Simulation summary

| Crystal | Symmetry | Method | Result |
|---|---|---|---|
| Sc₃Ru₂Si₄ | C2/m | r²SCAN | ωp 2.94 eV; r.m.s. Fermi speed 3.37 ×10⁵ m/s; interconnect figure of merit ρλ 20.5 ×10⁻¹⁶ Ω m²; minimum plasma frequency 2.18 eV; maximum plasma frequency 3.26 eV; ρ0λ along the best axis 15.9 ×10⁻¹⁶ Ω m² |
| La2Ge3Si | Imm2 | r²SCAN | ωp 4.44 eV; r.m.s. Fermi speed 6.39 ×10⁵ m/s; interconnect figure of merit ρλ 17.2 ×10⁻¹⁶ Ω m²; minimum plasma frequency 4.11 eV; maximum plasma frequency 4.91 eV; ρ0λ along the best axis 15.2 ×10⁻¹⁶ Ω m² |
| C28H12F2I2N4S12 | P-1 | r2SCAN+rVV10 | ωp 0.73 eV; r.m.s. Fermi speed 1.68 ×10⁵ m/s; interconnect figure of merit ρλ 161 ×10⁻¹⁶ Ω m²; minimum plasma frequency 0.21 eV; maximum plasma frequency 1.11 eV; ρ0λ along the best axis 74.1 ×10⁻¹⁶ Ω m² |
| Sc₃Au₉Zn₂ | Immm | r²SCAN | ωp 4.14 eV; r.m.s. Fermi speed 5.08 ×10⁵ m/s; interconnect figure of merit ρλ 16.2 ×10⁻¹⁶ Ω m²; minimum plasma frequency 3.65 eV; maximum plasma frequency 4.72 eV; ρ0λ along the best axis 12.2 ×10⁻¹⁶ Ω m² |
| CuAu₂Sn₄ | C2/m | r²SCAN | ωp 6.56 eV; r.m.s. Fermi speed 10.0 ×10⁵ m/s; interconnect figure of merit ρλ 12.1 ×10⁻¹⁶ Ω m²; minimum plasma frequency 6.14 eV; maximum plasma frequency 6.77 eV; ρ0λ along the best axis 11.5 ×10⁻¹⁶ Ω m² |
| RhPdSn | Pnma | r²SCAN | ωp 4.13 eV; r.m.s. Fermi speed 4.21 ×10⁵ m/s; interconnect figure of merit ρλ 13.8 ×10⁻¹⁶ Ω m²; minimum plasma frequency 3.69 eV; maximum plasma frequency 4.77 eV; ρ0λ along the best axis 11.7 ×10⁻¹⁶ Ω m² |
| Ba₂PdUS₅ | Cmc2₁ | r2SCAN+rVV10 | ωp 1.94 eV; r.m.s. Fermi speed 2.86 ×10⁵ m/s; interconnect figure of merit ρλ 41.9 ×10⁻¹⁶ Ω m²; minimum plasma frequency 0.22 eV; maximum plasma frequency 3.23 eV; ρ0λ along the best axis 15.3 ×10⁻¹⁶ Ω m² |
| TaNb₄Al | C2/m | r²SCAN | ωp 4.22 eV; r.m.s. Fermi speed 4.14 ×10⁵ m/s; interconnect figure of merit ρλ 12.4 ×10⁻¹⁶ Ω m²; minimum plasma frequency 3.16 eV; maximum plasma frequency 5.05 eV; ρ0λ along the best axis 8.91 ×10⁻¹⁶ Ω m² |
| SrNb₆Sn₆ | P6/mmm | r²SCAN | ωp 2.62 eV; r.m.s. Fermi speed 3.50 ×10⁵ m/s; interconnect figure of merit ρλ 28.1 ×10⁻¹⁶ Ω m²; minimum plasma frequency 1.85 eV; maximum plasma frequency 2.92 eV; ρ0λ along the best axis 23.1 ×10⁻¹⁶ Ω m² |
| Y₃PdZn₃Ge₂ | P6̄2m | r²SCAN | ωp 2.76 eV; r.m.s. Fermi speed 4.00 ×10⁵ m/s; interconnect figure of merit ρλ 29.0 ×10⁻¹⁶ Ω m²; minimum plasma frequency 2.43 eV; maximum plasma frequency 3.31 eV; ρ0λ along the best axis 20.2 ×10⁻¹⁶ Ω m² |
| Sc₃Zr₃TaN₈ | R3̄m | r²SCAN | ωp 4.66 eV; r.m.s. Fermi speed 8.12 ×10⁵ m/s; interconnect figure of merit ρλ 18.4 ×10⁻¹⁶ Ω m²; minimum plasma frequency 4.64 eV; maximum plasma frequency 4.66 eV; ρ0λ along the best axis 18.1 ×10⁻¹⁶ Ω m² |
| Ba₄AuI₂Br | P2/m | r2SCAN+rVV10 | ωp 1.85 eV; r.m.s. Fermi speed 3.17 ×10⁵ m/s; interconnect figure of merit ρλ 48.5 ×10⁻¹⁶ Ω m²; minimum plasma frequency 1.54 eV; maximum plasma frequency 2.17 eV; ρ0λ along the best axis 37.6 ×10⁻¹⁶ Ω m² |
| ScPdGe | P6̄m2 | r²SCAN | ωp 4.74 eV; r.m.s. Fermi speed 5.70 ×10⁵ m/s; interconnect figure of merit ρλ 13.7 ×10⁻¹⁶ Ω m²; minimum plasma frequency 3.73 eV; maximum plasma frequency 6.29 eV; ρ0λ along the best axis 7.33 ×10⁻¹⁶ Ω m² |
| hexagonal ErPdAl | - | r²SCAN | ωp 4.48 eV; r.m.s. Fermi speed 4.97 ×10⁵ m/s; interconnect figure of merit ρλ 13.0 ×10⁻¹⁶ Ω m²; minimum plasma frequency 3.75 eV; maximum plasma frequency 5.67 eV; ρ0λ along the best axis 8.33 ×10⁻¹⁶ Ω m² |
| Fe2CoGa | F-43m | r²SCAN | ωp 6.43 eV; r.m.s. Fermi speed 5.23 ×10⁵ m/s; interconnect figure of merit ρλ 8.25 ×10⁻¹⁶ Ω m²; transport spin polarization 76 % |
| rutile tantalum dioxide | P4₂/mnm | r²SCAN | ωp 5.03 eV; r.m.s. Fermi speed 5.50 ×10⁵ m/s; interconnect figure of merit ρλ 12.2 ×10⁻¹⁶ Ω m²; minimum plasma frequency 2.98 eV; maximum plasma frequency 7.62 eV; ρ0λ along the best axis 6.34 ×10⁻¹⁶ Ω m² |
| Li₃Mn₂TiSe₆ | C2/m | r²SCAN | ωp 1.59 eV; r.m.s. Fermi speed 2.39 ×10⁵ m/s; interconnect figure of merit ρλ 50.1 ×10⁻¹⁶ Ω m²; minimum plasma frequency 1.23 eV; maximum plasma frequency 1.96 eV; ρ0λ along the best axis 35.6 ×10⁻¹⁶ Ω m² |
| MnZnGa | Cmcm | r²SCAN | ωp 4.00 eV; r.m.s. Fermi speed 5.43 ×10⁵ m/s; interconnect figure of merit ρλ 18.5 ×10⁻¹⁶ Ω m²; minimum plasma frequency 2.90 eV; maximum plasma frequency 5.21 eV; ρ0λ along the best axis 12.1 ×10⁻¹⁶ Ω m² |
| V₆Cr₅Co | Immm | r²SCAN | ωp 4.42 eV; r.m.s. Fermi speed 3.88 ×10⁵ m/s; interconnect figure of merit ρλ 11.2 ×10⁻¹⁶ Ω m²; minimum plasma frequency 3.87 eV; maximum plasma frequency 4.95 eV; ρ0λ along the best axis 9.43 ×10⁻¹⁶ Ω m² |
| Y₁₀OsAl₃ | P6₃/mmc | r²SCAN | ωp 1.54 eV; r.m.s. Fermi speed 1.76 ×10⁵ m/s; interconnect figure of merit ρλ 41.6 ×10⁻¹⁶ Ω m²; minimum plasma frequency 1.41 eV; maximum plasma frequency 1.60 eV; ρ0λ along the best axis 38.4 ×10⁻¹⁶ Ω m² |
| Cu3Zn2Al2 | R-3m | r²SCAN | ωp 8.17 eV; r.m.s. Fermi speed 11.6 ×10⁵ m/s; interconnect figure of merit ρλ 8.74 ×10⁻¹⁶ Ω m²; minimum plasma frequency 7.76 eV; maximum plasma frequency 8.37 eV; ρ0λ along the best axis 8.38 ×10⁻¹⁶ Ω m² |
| DyCo₂Ge₂ | I4/mmm | r²SCAN | ωp 3.52 eV; r.m.s. Fermi speed 3.91 ×10⁵ m/s; interconnect figure of merit ρλ 16.3 ×10⁻¹⁶ Ω m²; minimum plasma frequency 3.15 eV; maximum plasma frequency 4.16 eV; ρ0λ along the best axis 12.5 ×10⁻¹⁶ Ω m² |
| Zr4InSbN2 | P-6m2 | r²SCAN | ωp 3.64 eV; r.m.s. Fermi speed 4.22 ×10⁵ m/s; interconnect figure of merit ρλ 17.1 ×10⁻¹⁶ Ω m²; minimum plasma frequency 2.29 eV; maximum plasma frequency 4.15 eV; ρ0λ along the best axis 13.1 ×10⁻¹⁶ Ω m² |
| BaPtCu₂ | R3m | r²SCAN | ωp 4.77 eV; r.m.s. Fermi speed 6.48 ×10⁵ m/s; interconnect figure of merit ρλ 14.9 ×10⁻¹⁶ Ω m²; minimum plasma frequency 2.93 eV; maximum plasma frequency 5.46 eV; ρ0λ along the best axis 11.6 ×10⁻¹⁶ Ω m² |